First-principles data

When La2MgMnO6 [P21/c] (temperature: 300, grain: 20) is calculated with Boltzmann equation in r2SCAN+U, the average frequency-normalised phonon broadening at room temperature from r2SCAN+U Boltzmann transport calculations is 2.39 % and the relative contribution of phonon coherences to the lattice thermal conductivity at room temperature (BTE, r2SCAN+U) is 11.82 %.

We ran Boltzmann equation in r2SCAN+rVV10, with Hg's mass set to 65.4 on rhombohedral ordered Hg0.2Cd0.8Te [R3m, no. 160] (temperature: 300, mass of: Hg, mass: 65.4) and found that its r2SCAN Boltzmann-transport lattice thermal conductivity κ_lat at room temperature, averaged over x, y and z, with the mass of one element artificially changed is 2.17 W/m·K, its maximum directional κL at room temperature from the r2SCAN phonon Boltzmann transport equation with one element's mass modified is 2.28 W/m·K, its lattice thermal conductivity along the least conductive direction at room temperature (BTE, r2SCAN, one element's atomic mass modified) is 1.97 W/m·K, its lattice thermal conductivity anisotropy κ_max/κ_min at room temperature with one element's mass changed (BTE, r2SCAN) is 1.16, its r2SCAN BTE isotope-pure κph at room temperature, averaged over directions, with one element assigned a different mass is 2.19 W/m·K and its mean phonon Γ/ω at room temperature (r2SCAN BTE, atomic mass of one species altered) is 4.13 %.

When monoclinic sodium antimony disulfide is calculated with r2SCAN+rVV10, the enthalpy of formation is -0.81 eV per atom.

When tetragonal CdIn2SiAs4 [I-42m, no. 121] is calculated with strained cells' levels (r2SCAN, without spin-orbit coupling), the DP constant for holes is 1.3 eV.

We ran HSE06 on monoclinic CaGeTe2 [Pm, no. 6] and found that its enthalpy of formation is -0.93 eV per atom.

We ran r2SCAN on tetragonal Cu8In [I4/mmm, no. 139] and found that its modulus of rigidity (G) is 47 GPa and its Young's modulus is 126 GPa.

We ran PBEsol, with independent particles on cubic yttrium platinum bismuthide (YPtBi) [F-43m, no. 216] (gap: HSE06, wavelength: 365, period: 100, width: 30, height: 150) and found that its film n at 365 nm is 3.09 and its film extinction coefficient at 365 nm is 1.78.

We ran perturbation theory (r2SCAN) on monoclinic AgGaGe2Se6 [Cc, no. 9] and found that its ε_inf specified in the AMSET settings is 6.6.

When rhombohedral Sn3WO6 [R3, no. 146] is calculated with r2SCAN, the enthalpy of formation is -1.69 eV per atom.

When orthorhombic NaPtGaO4 [Imma, no. 74] is calculated with r2SCAN, the modulus of rigidity (G) is 53 GPa and the Young's modulus is 142 GPa.

When monoclinic KAg3TeSe [C2/m, no. 12] is calculated with r2SCAN+rVV10, the mass per unit volume is 6.17 g cm⁻³, the E_hull (compound itself excluded from the hull) is 23 meV atom⁻¹ and the atomization energy per atom is 3.05 eV per atom.

We ran Boltzmann equation in PBEsol on CsTaB2O6 [Pmn21] (temperature: 300) and found that its phonon ⟨Γ/ω⟩ at room temperature (PBEsol, BTE) is 9.20 %.

When trigonal ordered ZnTe0.8Se0.2 [P3m1, no. 156] is calculated with r2SCAN, the magnetic moment is 0.00 μB per atom.

We ran r2SCAN on Heusler Co2MnSb [Fm-3m] and found that its modulus of rigidity (G) is 89 GPa and its Young's modulus is 230 GPa.

When tetragonal Ag2CuAsTe4 [I-42m, no. 121] is calculated with r2SCAN+rVV10, the modulus of rigidity (G) is 11 GPa and the Young's modulus is 30 GPa.

When rhombohedral Co3Pd4 [R-3m, no. 166] is calculated with PBEsol (remark: the magnetic order is undecided), the magnetic moment is 0.89 μB per atom.